- polar orthorhombic (Pca21) Hf<sub>0.5</sub>Zr<sub>0.5</sub>O<sub>2</sub> with Al on 3.12% of the cation sites and P on 3.12% of the cation sites, unstressed, disorder represented by a single Hf<sub>15</sub>Zr<sub>15</sub>AlPO<sub>64</sub> quasirandom cell: HSE06 (remark: not checked against measurements) calculated energy band gap (counting any defect levels) 5.57 eV
- bilayer of GaSe-type Ga2SeTe (Te-Ga-Ga-Se from the bottom) on ZrSe2 in AbC AbbA stacking, anion positions in capital letters, lowest plane first, strained to remove the lattice mismatch: rev-vdW-DF2 (remark: not checked against measurements; rough, as the gap is nearly or fully closed) calculated energy band gap 0.00 eV